Sr3Hf2TiO9 in P4/mmm
functional: DFT (r2SCAN)
V/N: 13 A^3/atom

SnGe9 in Imm2, -0.8% uniaxial strain along [001]
functional: DFT (LDA)
V/N: 24 A^3/atom

Ga3NO3 in P63/m, +1.2% biaxial strain in the (10-10) plane
functional: DFT-PBEsol
V/N: 13 A^3/atom

hexagonal caesium magnesium chloride in P6₃/mmc, No. 194, (0001) in-plane biaxial strain of -0.5%
functional: PBEsol+D3(BJ)
V/N: 26 A^3/atom